Simulation summary

BEEF-vdW predicts that HfZr4TiN6 (P3m1) has a density of states within about 0.4 eV of the Fermi level of 0.351 states/eV per atom. PBEsol gives V substituting for Mo in TiMoC (I41md) (1 in 10) a density of states within about 0.4 eV of the Fermi level of 0.645 states/eV per atom. r2SCAN+D3(BJ) predicts that gallium replacing palladium in Pd3In7 (Im-3m) (site fraction 1/12) has a density of states within about 0.4 eV of the Fermi level of 0.222 states/eV per atom. r2SCAN+SOC predicts that tin replacing hafnium in HfTaN2 (P-3m1) (site fraction 1/9) has a density of states within about 0.4 eV of the Fermi level of 0.338 states/eV per atom. optPBE-vdW predicts that Ba8Rh2AsP (P-1) has a density of states within about 0.4 eV of the Fermi level of 0.696 states/eV per atom. LDA gives Cu2Si (P4/nmm) a density of states within about 0.4 eV of the Fermi level of 0.317 states/eV per atom. PBEsol gives gallium replacing tin (site 2 of 4) in La3Ru2Sn7 (P2/m) (site fraction 1/14) a density of states within about 0.4 eV of the Fermi level of 0.655 states/eV per atom. LDA gives SrCaZn2Si2 (P-3m1) a density of states within about 0.4 eV of the Fermi level of 0.293 states/eV per atom.